crystal & space group & system & theory & remark & result \\
\hline
Zn₂HgCdSe₄ & R3m, rhombohedral & - & DFT-r2SCAN & - & hole mass (harmonic mean over directions) 0.196 m_e \\
Sc₂TeSe & P6̄m2, hexagonal & - & DFT-HSE06 & doubtful: it includes the strain energy of another functional's geometry & energy relative to the P63/mmc structure 67.87 meV/atom \\
Al₄InCuO₈ & F4̄3m, cubic & - & DFT-r2SCAN & - & volume 10 Å³ per atom \\
IrRuSrSe₆ & P312, trigonal & - & WC & - & density of states within about 0.2 eV of the Fermi level 0.461 states/eV per atom \\
Zn₃SeTe₂ & P3m1, trigonal & - & OFR2 & - & hole mass (harmonic mean over directions) 0.226 m_e \\
Cd₂TlMn₃Ti₆ & Cmmm, orthorhombic & - & DFT-PBEsol & - & elastic Debye temperature 352.8 K \\
Ruddlesden-Popper Ba2ZrO4 & I4/mmm & -1% uniaxial strain along [100] & rigid-ion Morse (force field) & - & energy relative to the unstrained cell 1.363 meV/atom; uniaxial stress, positive in tension -2.600 GPa \\
Ni₂CuFe₃Ge₂ & Fmmm, orthorhombic & - & PET-OMat-S (machine-learned potential) & - & lowest optical phonon at the zone centre (negative if imaginary) 75.83 cm⁻¹ \\
PdFe & I4₁/amd, tetragonal & +1% biaxial strain in the (001) plane & DFT-HSE06 & - & computed band gap 0.0 eV \\
PbSn₃Mg₂As₄ & Pm, monoclinic & - & MACE-MPA-0 (machine-learned potential) & - & formation energy -0.2 eV per atom \\
BaAcGaO4 & I4mm & - & DFT-r2SCAN & - & hole mass (harmonic mean over directions) 1.312 m_e \\
Sr2Sc2O5 & C2/m & - & DFT-r2SCAN & - & hole mass (harmonic mean over directions) 1.456 m_e \\
C₅N₄ & R3c, rhombohedral & at 1.5 GPa & HSE06+D3 & without LO-TO splitting & highest zone-center phonon 2458 cm⁻¹ \\
CrB-type ScSi & Cmcm & -2% uniaxial strain along [010] & DFT-r2SCAN & - & longest distance from Sc to its first shell of neighbours 2.924 Å; mean transverse strain 0.298 % \\
SrHOBr & P63mc & - & RPA@r2SCAN & - & formation energy -2.3 eV per atom \\
ScZr2Al & I-4m2 & - & DFT-r2SCAN & - & formation energy -0.3 eV per atom \\